Simulation summary

Crystal  Symmetry  Theory  Remark  E<sub>form</sub> [eV per atom]
V2Te3  R-3  BEEF-vdW  not the ground state  -0.30
cubic Ti<sub>3</sub>Cu<sub>2</sub>O  P4<sub>1</sub>32  BEEF-vdW  doubtful: it includes the strain energy of another functional's geometry  -0.92
tetragonal Ru<sub>4</sub>Rh<sub>5</sub>  I4/mmm  DFT-HSE06  doubtful: it includes the strain energy of another functional's geometry  0.02
monoclinic MgHgCd<sub>6</sub>S<sub>4</sub>Se<sub>4</sub>  Pm  DFT-HSE06  -  -0.77